1. bare Al(111), ordered monolayer of the thiol C10H5F17S (R-SH → RS* + ½ H2, R = 1H,1H,2H,2H-perfluorodecyl), 2.9 molecules per nm², 1 per cell: BEEF-vdW on rev-vdW-DF2 geometries (remark: not checked against measurements) work function of the bare surface 4.26 eV